DFT results

crystal  symmetry  functional  normalized volume derivative of the magnetic moment, (V/M)(dM/dV)  bulk modulus B [GPa]
Ba4Mg  I4/mmm  r2SCAN meta-GGA  -0.07  10.2
Fe4Hf5Zn  P4/mmm  r2SCAN meta-GGA  3.20  141